Calculated properties

Si, Oᵢ–Fᵢ center, charge 0, spin 1/2, about Cs symmetry, nucleus: Si with 3 Si at 2.31 to 2.33 Å and 1 F at 2.40 Å, with the most spin; DD-PBE0 on HSE06 geometries (remark: this charge is never the stable one; the isotropic part lacks core polarization); isotropic ²⁹Si hyperfine coupling a -112 MHz; axial ²⁹Si hyperfine coupling b (A∥ = a + 2b) -39.0 MHz
4H-SiC (P6₃mc), Oᵢ–Nᵢ center, 4H polytype, charge 0, spin 1/2, about Cs symmetry, nucleus: Si with 4 C at 1.84 to 1.89 Å, 2.67 Å from the atom with the most spin, mean of 2 alike; PBEsol on HSE06 geometries (remark: this charge is never the stable one; the isotropic part lacks core polarization); isotropic ²⁹Si hyperfine coupling a -87.6 MHz; axial ²⁹Si hyperfine coupling b (A∥ = a + 2b) -14.2 MHz
β-Si₃N₄, Oᵢ–V_Si center, charge +3, spin 1/2, about C1 symmetry, nucleus: Si with 4 N at 1.71 to 1.77 Å, 2.68 Å from the atom with the most spin; DFT-HSE06 (remark: the isotropic part lacks core polarization); isotropic ²⁹Si hyperfine coupling a -35.2 MHz; axial ²⁹Si hyperfine coupling b (A∥ = a + 2b) -3.87 MHz
alpha-quartz SiO2 (P3221), interstitial Cu, charge 0, spin 1/2, about C2 symmetry, nucleus: Si with 4 O at 1.64 to 1.71 Å and 1 Cu at 2.33 Å, 2.33 Å from the atom with the most spin; r2SCAN on HSE06 geometries (remark: this charge is never the stable one; the isotropic part lacks core polarization); isotropic ²⁹Si hyperfine coupling a -213 MHz; axial ²⁹Si hyperfine coupling b (A∥ = a + 2b) -16.5 MHz
zinc blende SiGe (F-43m), V_Si center, an ordered alloy, charge -1, spin 3/2, about Td symmetry, nucleus: Si with 4 Ge at 2.40 to 2.42 Å, 2.42 Å from the atom with the most spin, mean of 12 alike; DFT-HSE06 (remark: the isotropic part lacks core polarization); isotropic ²⁹Si hyperfine coupling a -7.55 MHz; axial ²⁹Si hyperfine coupling b (A∥ = a + 2b) -1.92 MHz